Task: estimate the DFT-PBEsol result for WRu3Cu2 (P4/mmm).
Answer: resistivity times mean free path, ρλ (in the basal plane) 4.585 10⁻¹⁶ Ω m², resistivity times mean free path, ρλ (along c) 10.59 10⁻¹⁶ Ω m², Poisson's ratio (Hill average) 0.347, longitudinal speed of sound in a polycrystal 5.362 km/s, transverse speed of sound in a polycrystal 2.594 km/s and elastic Debye temperature 367.0 K

Task: estimate the rev-vdW-DF2 result for titanium tin platinum sulfide (TiSnPtS6) (R3) (under an applied pressure of 6 GPa).
Answer: volume 18 Å³ per atom